Within r2SCAN+U+rVV10, Cs2SrVI6 (Fm-3m) is found to have a calculated lowest direct bandgap of 2.75 eV and a calculated SOC-corrected band gap of 2.73 eV.
KLi₂PbF₈ (#2) was studied in DFT-HSE06, where its calculated lowest direct bandgap equals 4.30 eV and its calculated SOC-corrected band gap equals 4.25 eV.
Within DFT-HSE06, Li₅PaSe₅ (#12) is found to have a calculated lowest direct bandgap of 2.46 eV, a calculated SOC-corrected band gap of 2.21 eV and a calculated smallest same-k valence-to-conduction gap with SOC of 2.21 eV.
Within DFT-HSE06, RbKFe2Se4 (C2) is found to have a calculated lowest direct bandgap of 2.24 eV.